Calculated properties

Calculations on Ni on Al's site in PKU-5 (Al4B6O15) (site 3a at 0 0 0, in the growth that favours it most) with r2SCAN with HSE06 band edges yield a formation energy (EF = Eg/2) of -0.43 eV.

With r2SCAN with HSE06 band edges, we obtain for a Cl_O center in Ba2Bi2O5 [P2_1/c, No. 14] (2a position (0, 0, 0), optimal growth conditions for forming this defect) a formation energy (EF = Eg/2) of 1.09 eV.

With r2SCAN with HSE06 band edges, we obtain for a Cl_O center in orthorhombic yttrium tungstate [Pbcn, No. 60] (Wyckoff position 8d at (0.16, 0.14, 0.21), chemical potential limit that minimizes the defect formation energy) a formation energy (EF = Eg/2) of 0.99 eV.

With r2SCAN with HSE06 band edges, we obtain for a Ba_i center in tetragonal barium molybdate(VI) (growth conditions giving the lowest defect formation energy) (remark: further charges may be stable) a formation energy (EF = Eg/2) of 1.66 eV.

Calculations on Mn on Al's site in wurtzite AlSb [P63mc] (in the growth that favours it most) with r2SCAN+rVV10 with HSE06 band edges (remark: further charges may be stable) yield a formation energy (EF = Eg/2) of 0.52 eV.

Calculations on a W_Ta center in Ta6O13(TeO3)2 [P6_3/m, No. 176] (growth conditions giving the lowest defect formation energy) with r2SCAN+rVV10 with HSE06 band edges yield a formation energy (EF = Eg/2) of 0.10 eV.

Calculations on N on O's site in La2Ta3O8S2 [Pnnm] (site 4g at 0.13 0.55 0, in the growth that favours it most) with r2SCAN with HSE06 band edges (remark: further charges may be stable) yield a formation energy (EF = Eg/2) of 0.09 eV.

With r2SCAN+rVV10 with HSE06 band edges, we obtain for a H_i center in Ba2OSe [Pmn2_1, No. 31] (growth conditions giving the lowest defect formation energy) a formation energy (EF = Eg/2) of 0.39 eV.

With r2SCAN with HSE06 band edges, we obtain for a La_Ba center in BaNb2O6 (barium metaniobate) [Pbam, No. 55] (growth conditions giving the lowest defect formation energy) (remark: further charges may be stable) a formation energy (EF = Eg/2) of -0.90 eV.

Calculations on a Te_Ge center in Ge(TeO3)2 [P2_1/c, No. 14] (growth conditions giving the lowest defect formation energy) with r2SCAN with HSE06 band edges (remark: further charges may be stable) yield a formation energy (EF = Eg/2) of 1.76 eV.

Calculations on a Ga_i center in MgGa4O7 [C2/c, No. 15] (growth conditions giving the lowest defect formation energy) with r2SCAN with HSE06 band edges (remark: further charges may be stable) yield a formation energy (EF = Eg/2) of -1.12 eV.

With r2SCAN with HSE06 band edges, we obtain for an Al_Hf center in Li2HfO3 (lithium metahafnate) [C2/c, No. 15] (growth conditions giving the lowest defect formation energy) a formation energy (EF = Eg/2) of -0.09 eV.

Calculations on a Ho_Zr center in Hf3ZrO8 [I-42m, No. 121] (growth conditions giving the lowest defect formation energy) with r2SCAN with HSE06 band edges yield a formation energy (EF = Eg/2) of -0.59 eV.

With r2SCAN with HSE06 band edges, we obtain for Ge on Ga's site in wurtzite GaN [P63mc] (in the growth that favours it most) (remark: further charges may be stable) a formation energy (EF = Eg/2) of 0.18 eV.

With r2SCAN with HSE06 band edges, we obtain for Cl on O's site in Ba2BiO4 [P1] (site 1a at 0.63 0.63 0.18, in the growth that favours it most) a formation energy (EF = Eg/2) of 1.52 eV.

With r2SCAN with HSE06 band edges, we obtain for a Sb_Ge center in Ge(SeO3)2 [Pa-3, No. 205] (growth conditions giving the lowest defect formation energy) (remark: further charges may be stable) a formation energy (EF = Eg/2) of -0.05 eV.

Calculations on a Pb_Bi center in Bi(HSeO3)(SeO3) [Cc, No. 9] (growth conditions giving the lowest defect formation energy) with r2SCAN+rVV10 with HSE06 band edges yield a formation energy (EF = Eg/2) of -0.14 eV.

With r2SCAN+rVV10 with HSE06 band edges, we obtain for Mo on V's site in AgVO3·H2O [Pnma] (in the growth that favours it most) a formation energy (EF = Eg/2) of 0.52 eV.

With r2SCAN with HSE06 band edges, we obtain for Be on B's site in BaAl(BO3)F2 [P-62c] (in the growth that favours it most) (remark: further charges may be stable) a formation energy (EF = Eg/2) of 0.56 eV.

Calculations on Pm on Ba's site in BaWO4 [P21/c] (site 4e at 0.5 0.56 0.85, in the growth that favours it most) with r2SCAN with HSE06 band edges (remark: further charges may be stable) yield a formation energy (EF = Eg/2) of -0.61 eV.

With r2SCAN with HSE06 band edges, we obtain for O on F's site in Na3Ag3W2O6F6 [R-3] (in equilibrium with the phases into which the crystal would decompose) (remark: further charges may be stable) a formation energy (EF = Eg/2) of 0.44 eV.

Calculations on a Co_Cd center in Cd2OSe [I-42d, No. 122] (growth conditions giving the lowest defect formation energy) with r2SCAN with HSE06 band edges yield a formation energy (EF = Eg/2) of 0.39 eV.

With r2SCAN with HSE06 band edges, we obtain for interstitial K in scheelite-type KTcO4 [I41/a] (in the growth that favours it most) (remark: further charges may be stable) a formation energy (EF = Eg/2) of -0.02 eV.

Calculations on a Mn_Ga center in Ga7AlAs8 [F-43m, No. 216] (4a position (0, 0, 0), optimal growth conditions for forming this defect) with r2SCAN with HSE06 band edges (remark: further charges may be stable) yield a formation energy (EF = Eg/2) of 0.62 eV.

Calculations on an Al_In center in CrVO4-type indium(III) phosphate (growth conditions giving the lowest defect formation energy) with r2SCAN with HSE06 band edges yield a formation energy (EF = Eg/2) of 0.84 eV.

With r2SCAN with HSE06 band edges, we obtain for a Ti_Nb center in Ca2LaNbO6 [R3, No. 146] (growth conditions giving the lowest defect formation energy) a formation energy (EF = Eg/2) of 0.30 eV.

Calculations on Mn on Al's site in SrAl2S4 [Fddd] (site 32h at 0.08 0.3 0.25, in the growth that favours it most) with r2SCAN with HSE06 band edges (remark: further charges may be stable) yield a formation energy (EF = Eg/2) of 0.07 eV.

With r2SCAN with HSE06 band edges, we obtain for Sm on Mg's site in inverse spinel MgGa2O4 [P4122] (in the growth that favours it most) (remark: further charges may be stable) a formation energy (EF = Eg/2) of 1.58 eV.

Calculations on a H_i center in Ag3HfF7 [Cm, No. 8] (growth conditions giving the lowest defect formation energy) with r2SCAN with HSE06 band edges (remark: further charges may be stable) yield a formation energy (EF = Eg/2) of 0.75 eV.

Calculations on an Al_Sn center in BiSnSbO6 [P-31c, No. 163] (growth conditions giving the lowest defect formation energy) with r2SCAN with HSE06 band edges (remark: further charges may be stable) yield a formation energy (EF = Eg/2) of 0.08 eV.

With r2SCAN+rVV10 with HSE06 band edges, we obtain for an O_Te center in 2H-molybdenum(IV) telluride [P6_3/mmc, No. 194] (growth conditions giving the lowest defect formation energy) a formation energy (EF = Eg/2) of 1.17 eV.

With r2SCAN with HSE06 band edges, we obtain for a Ge_i center in Ca2Ge3O8 [C2/m, No. 12] (growth conditions giving the lowest defect formation energy) (remark: further charges may be stable) a formation energy (EF = Eg/2) of 2.24 eV.